DFT results

LAK on r²SCAN geometries run on amorphous InGaZnO4, Ga atom (bonded to 4 O; 3.79 Å from the defect) at an O vacancy with one H 4.0 Å away (charge -1; as H on metal; the missing O was bonded to 1 In, 1 Ga and 1 Zn; the metals nearest to the vacant site are Ga at 1.4 Å, In at 1.7 Å, Zn at 2.2 Å, Zn at 3.3 Å and In at 3.5 Å) (remark: such values missed their lab check; a learned potential made the glass; metals trap two of the electrons, and in HSE06 such forms are almost never as stable as charge +1) finished: quadrupole interaction constant C_Q of the ⁷¹Ga nucleus = -9.4 MHz
LAK on r²SCAN geometries run on amorphous In-Ga-Zn oxide (In:Ga:Zn = 3:1:1), Ga atom (bonded to 5 O; 3.75 Å from the defect) at interstitial H (charge -1; as H on metal; nearest metals Zn at 1.6 Å, Ga at 1.8 Å, In at 3.1 Å, In at 3.3 Å and In at 3.3 Å) (remark: such values missed their lab check; a learned potential made the glass; usually not the lowest form at this charge) finished: quadrupole interaction constant C_Q of the ⁷¹Ga nucleus = -20.3 MHz
HSE06 on r²SCAN geometries run on amorphous gallium-zinc oxide (2:1 Ga:Zn), Ga atom (bonded to 4 O at 1.82 to 1.88 Å) (the higher in coupling of 2 such), defect-free, quenched sample 8 (remark: such values missed their lab check; a learned potential made the glass; the sign means little, as η is near 1) finished: quadrupole interaction constant C_Q of the ⁷¹Ga nucleus = -14.1 MHz
LAK on r²SCAN geometries run on amorphous indium gallium zinc oxide with an atomic ratio of In:Ga:Zn = 1:3:2, Ga atom (bonded to 5 O; to 6 O without the defect; 3.91 Å from the defect) at interstitial H (charge +1; as a hydroxyl; nearest metals Ga at 2.5 Å, Ga at 2.5 Å, Ga at 3.3 Å, Zn at 3.4 Å and Ga at 3.5 Å) (remark: such values missed their lab check; a learned potential made the glass) finished: quadrupole interaction constant C_Q of the ⁷¹Ga nucleus = 12.8 MHz
HSE06 on r²SCAN geometries run on amorphous indium gallium zinc oxide with an atomic ratio of In:Ga:Zn = 1:1:4, Ga atom (with a share of the trapped electrons; neighbours O at 1.92, 1.93 and 1.94 Å; nearest metal Zn at 2.49 Å; 1.62 Å from the defect) at an O vacancy holding one H (charge -1; as H on metal; the missing O was bonded to 1 Ga and 2 Zn; nearest metals Ga at 1.6 Å, Zn at 1.7 Å, Zn at 2.3 Å, Zn at 3.1 Å and Zn at 3.2 Å) (remark: such values missed their lab check; a learned potential made the glass; metals trap two of the electrons, and in HSE06 such forms are almost never as stable as charge +1) finished: quadrupole interaction constant C_Q of the ⁷¹Ga nucleus = -24.5 MHz, electric field gradient asymmetry parameter = 0.33
DFT (r2SCAN) run on amorphous indium gallium zinc oxide with an atomic ratio of In:Ga:Zn = 10:1:1, Ga atom (bonded to 5 O at 1.81 to 2.07 Å), defect-free, quenched sample 5 (remark: such values missed their lab check; a learned potential made the glass) finished: quadrupole interaction constant C_Q of the ⁷¹Ga nucleus = -17.0 MHz, electric field gradient asymmetry parameter = 0.84
HSE06 on r²SCAN geometries run on amorphous indium gallium zinc oxide with an atomic ratio of In:Ga:Zn = 1:2:1, Ga atom (bonded to 5 O; 3.12 Å from the defect) at interstitial H (charge +1; as a hydroxyl; nearest metals Ga at 2.4 Å, Ga at 2.4 Å, Zn at 2.6 Å, Zn at 2.7 Å and In at 2.8 Å) (remark: such values missed their lab check; a learned potential made the glass; the sign means little, as η is near 1) finished: quadrupole interaction constant C_Q of the ⁷¹Ga nucleus = 9.3 MHz
HSE06 on r²SCAN geometries run on amorphous In-Ga oxide (In:Ga = 2:1), Ga atom (bonded to 4 O; 2.54 Å from the defect) at interstitial H (charge -1; as H on metal; nearest metals In at 1.8 Å, In at 2.3 Å, Ga at 2.5 Å, In at 3.2 Å and Ga at 3.5 Å) (remark: such values missed their lab check; a learned potential made the glass; usually not the lowest form at this charge) finished: quadrupole interaction constant C_Q of the ⁷¹Ga nucleus = 19.4 MHz
LAK on r²SCAN geometries run on amorphous gallium-zinc oxide (1:2 Ga:Zn), Ga atom (bonded to 4 O; 3.34 Å from the defect) at an O vacancy holding one H (charge +1; as H on metal; the missing O was bonded to 1 Ga and 3 Zn; nearest metals Zn at 1.8 Å, Zn at 1.9 Å, Zn at 2.8 Å, Ga at 3.0 Å and Zn at 3.2 Å) (remark: such values missed their lab check; a learned potential made the glass; includes a lasting rearrangement of the glass) finished: quadrupole interaction constant C_Q of the ⁷¹Ga nucleus = 13.7 MHz
LAK on r²SCAN geometries run on amorphous indium-gallium oxide (1:2 In:Ga), Ga atom (bonded to 4 O and 1 H; to 5 O without the defect; 1.89 Å from the defect) at an O vacancy holding one H (charge +1; as H on metal; the missing O was bonded to 1 In and 2 Ga; nearest metals Ga at 1.8 Å, Ga at 1.9 Å, In at 2.1 Å, Ga at 3.0 Å and Ga at 3.3 Å) (remark: such values missed their lab check; a learned potential made the glass) finished: quadrupole interaction constant C_Q of the ⁷¹Ga nucleus = -18.2 MHz
DFT (r2SCAN) run on amorphous In-Ga-Zn oxide (In:Ga:Zn = 2:3:1), Ga atom (bonded to 4 O; 3.67 Å from the defect) at an O vacancy (charge +2; the missing O was bonded to 2 In and 2 Ga; nearest metals Ga at 2.4 Å, In at 2.5 Å, Ga at 2.6 Å, In at 2.9 Å and In at 3.6 Å) (remark: such values missed their lab check; a learned potential made the glass) finished: quadrupole interaction constant C_Q of the ⁷¹Ga nucleus = 15.3 MHz, electric field gradient asymmetry parameter = 0.21
DFT (r2SCAN) run on amorphous indium-gallium oxide (1:5 In:Ga), Ga atom (bonded to 5 O; 3.56 Å from the defect) at an O vacancy (charge +2; the missing O was bonded to 3 Ga; nearest metals Ga at 1.6 Å, Ga at 2.4 Å, Ga at 3.1 Å, In at 3.3 Å and Ga at 3.6 Å) (remark: such values missed their lab check; a learned potential made the glass; includes a lasting rearrangement of the glass) finished: quadrupole interaction constant C_Q of the ⁷¹Ga nucleus = -13.1 MHz, electric field gradient asymmetry parameter = 0.86
LAK on r²SCAN geometries run on amorphous In-Ga-Zn oxide (In:Ga:Zn = 1:4:1), Ga atom (neighbours O at 1.79, 1.81 and 1.86 Å; H at 1.71 Å; nearest metal Zn at 3.05 Å; 1.71 Å from the defect) at an O vacancy holding one H (charge +1; as H on metal; the missing O was bonded to 1 In, 1 Ga and 1 Zn; nearest metals Ga at 1.9 Å, In at 2.1 Å, Zn at 2.2 Å, Ga at 3.5 Å and Zn at 3.6 Å) (remark: such values missed their lab check; a learned potential made the glass; the sign means little, as η is near 1) finished: quadrupole interaction constant C_Q of the ⁷¹Ga nucleus = 27.1 MHz, electric field gradient asymmetry parameter = 0.94
DFT (r2SCAN) run on amorphous Ga2O3, Ga atom (bonded to 4 O; 3.24 Å from the defect) at an O vacancy holding one H (charge -1; as H on metal; the missing O was bonded to 3 Ga; nearest metals Ga at 1.9 Å, Ga at 1.9 Å, Ga at 2.0 Å, Ga at 2.6 Å and Ga at 3.2 Å) (remark: such values missed their lab check; a learned potential made the glass; metals trap two of the electrons) finished: quadrupole interaction constant C_Q of the ⁷¹Ga nucleus = 6.9 MHz, electric field gradient asymmetry parameter = 0.74
HSE06 on r²SCAN geometries run on amorphous indium gallium zinc oxide with an atomic ratio of In:Ga:Zn = 1:1:2, Ga atom (bonded to 5 O; to 4 O without the defect; 3.44 Å from the defect) at an O vacancy (charge +2; the missing O was bonded to 4 Zn; nearest metals Zn at 1.9 Å, Zn at 2.2 Å, Zn at 2.4 Å, Zn at 2.7 Å and Zn at 2.9 Å) (remark: such values missed their lab check; a learned potential made the glass) finished: quadrupole interaction constant C_Q of the ⁷¹Ga nucleus = -16.5 MHz
LAK on r²SCAN geometries run on amorphous gallium-zinc oxide (1:5 Ga:Zn), Ga atom (with a share of the trapped electrons; neighbours O at 1.87, 1.89 and 1.89 Å; nearest metal Zn at 2.41 Å; 1.49 Å from the defect) at an O vacancy with one H 2.3 Å away (charge -1; as H on metal; the missing O was bonded to 1 Ga and 3 Zn; the metals nearest to the vacant site are Zn at 1.3 Å, Ga at 1.5 Å, Zn at 2.0 Å, Zn at 2.4 Å and Zn at 3.5 Å) (remark: such values missed their lab check; a learned potential made the glass; metals trap two of the electrons, and in HSE06 such forms are almost never as stable as charge +1) finished: quadrupole interaction constant C_Q of the ⁷¹Ga nucleus = -17.9 MHz, electric field gradient asymmetry parameter = 0.46
LAK on r²SCAN geometries run on amorphous indium gallium zinc oxide with an atomic ratio of In:Ga:Zn = 2:1:3, Ga atom (bonded to 4 O; 3.53 Å from the defect) at an O vacancy (charge +2; the missing O was bonded to 1 Ga and 3 Zn; nearest metals Zn at 2.3 Å, Zn at 2.4 Å, Zn at 2.6 Å, Ga at 3.0 Å and Zn at 3.4 Å) (remark: such values missed their lab check; a learned potential made the glass) finished: quadrupole interaction constant C_Q of the ⁷¹Ga nucleus = 6.1 MHz
DFT (r2SCAN) run on amorphous gallium-zinc oxide (5:1 Ga:Zn), Ga atom (bonded to 4 O; 3.24 Å from the defect) at interstitial H (charge +1; as a hydroxyl; nearest metals Ga at 2.4 Å, Ga at 2.4 Å, Ga at 2.4 Å, Ga at 2.5 Å and Ga at 2.9 Å) (remark: such values missed their lab check; a learned potential made the glass) finished: quadrupole interaction constant C_Q of the ⁷¹Ga nucleus = -11.1 MHz, electric field gradient asymmetry parameter = 0.88
HSE06 on r²SCAN geometries run on amorphous indium gallium zinc oxide with an atomic ratio of In:Ga:Zn = 1:3:6, Ga atom (bonded to 4 O; 3.51 Å from the defect) at an O vacancy holding one H (charge +1; as H on metal; the missing O was bonded to 1 Ga and 3 Zn; nearest metals Zn at 1.6 Å, Ga at 2.3 Å, Zn at 2.5 Å, Ga at 3.0 Å and Zn at 3.2 Å) (remark: such values missed their lab check; a learned potential made the glass) finished: quadrupole interaction constant C_Q of the ⁷¹Ga nucleus = -18.0 MHz
LAK on r²SCAN geometries run on amorphous indium gallium zinc oxide with an atomic ratio of In:Ga:Zn = 3:2:1, Ga atom (bonded to 4 O; 3.51 Å from the defect) at interstitial H (charge +1; as a hydroxyl; nearest metals Zn at 2.4 Å, In at 2.6 Å, Zn at 2.8 Å, Ga at 3.2 Å and Ga at 3.4 Å) (remark: such values missed their lab check; a learned potential made the glass) finished: quadrupole interaction constant C_Q of the ⁷¹Ga nucleus = 23.0 MHz
DFT (r2SCAN) run on amorphous indium-gallium oxide (3:1 In:Ga), Ga atom (bonded to 6 O; 2.60 Å from the defect) at interstitial H (charge +1; as a hydroxyl; nearest metals In at 2.6 Å, Ga at 2.6 Å, Ga at 2.7 Å, In at 2.9 Å and In at 2.9 Å) (remark: such values missed their lab check; a learned potential made the glass) finished: quadrupole interaction constant C_Q of the ⁷¹Ga nucleus = 14.5 MHz, electric field gradient asymmetry parameter = 0.52
DFT (r2SCAN) run on amorphous In-Ga oxide (In:Ga = 1:1), Ga atom (bonded to 4 O; 3.87 Å from the defect) at interstitial H (charge -1; as H on metal; nearest metals Ga at 1.8 Å, In at 1.9 Å, In at 3.0 Å, In at 3.6 Å and In at 3.7 Å) (remark: such values missed their lab check; a learned potential made the glass; usually not the lowest form at this charge; includes a lasting rearrangement of the glass) finished: quadrupole interaction constant C_Q of the ⁷¹Ga nucleus = 25.7 MHz, electric field gradient asymmetry parameter = 0.68
DFT (r2SCAN) run on amorphous gallium-zinc oxide (1:1 Ga:Zn), Ga atom (neighbours O at 1.81, 1.82, 1.83 and 1.88 Å; nearest metal Zn at 3.12 Å; 2.46 Å from the defect) at interstitial H (charge +1; as a hydroxyl; nearest metals Zn at 2.5 Å, Ga at 2.5 Å, Ga at 2.5 Å, Ga at 2.6 Å and Zn at 2.8 Å) (remark: such values missed their lab check; a learned potential made the glass; includes a lasting rearrangement of the glass) finished: quadrupole interaction constant C_Q of the ⁷¹Ga nucleus = -8.2 MHz, electric field gradient asymmetry parameter = 0.58